Simulation summary

* Sc2Mg2N in P-3m1: r²SCAN+rVV10 DFT (r2SCAN+rVV10) work of adhesion to the magnesium (0001) surface 2.55 J/m², r2SCAN+rVV10 wetting ratio with Mg(0001) 1.80
* tetragonal ordered CaCd0.5Zn0.5ZrTiO6 in P4_2: G₀W₀@r²SCAN (with r²SCAN's spin-orbit coupling added) theoretical direct QP gap (G₀W₀+SOC) 4.67 eV, lowest direct bandgap relative to the fundamental bandgap (one-shot GW with spin-orbit interaction) 0.00 eV
* CdSe/CdTe0.5Se0.5 heterojunction, coherently strained to (001)-oriented ZnTe: HSE06 + spin-orbit coupling CBO (CdTe0.5Se0.5 − CdSe) 0.286 eV, VBO (CdSe − CdTe0.5Se0.5) -0.572 eV, theoretical band gap E_g of CdSe 1.38 eV, theoretical band gap E_g of CdTe0.5Se0.5 1.10 eV
* tetragonal ordered W0.25Mo0.75Si2 in P4/mmm: r2SCAN shear modulus G 199 GPa, Young's modulus E 460 GPa
* AuW on amorphous ZrO2: r²SCAN with HSE06 band edges (remark: a learned potential made the glass; doubtful) hole Schottky barrier 3.48 eV
* Ba2Nb5O9(001) deposited on IrSi(101), coincidence cell 2: r²SCAN+rVV10 work of separation (WoS) 1.46 J/m², shortest nearest-neighbour distance across the interface 1.82 Å, Φ(Ba2Nb5O9) − Φ(IrSi) -1.82 eV
* V in contact with GaP(110): r²SCAN with HSE06 band edges (remark: this method failed a lab check: a barrier's change between two contacts on one III–V crystal; this method failed a lab check: a barrier's change between two nitrides or other such compounds on Si or Ge) electron Schottky barrier 1.10 eV, hole Schottky barrier 1.14 eV
* tetragonal BaTiO3(100) deposited on CaS(100): r²SCAN+rVV10 work of separation (WoS) 1.78 J/m², shortest nearest-neighbour distance across the interface 2.43 Å, interfacial dipole energy 0.351 eV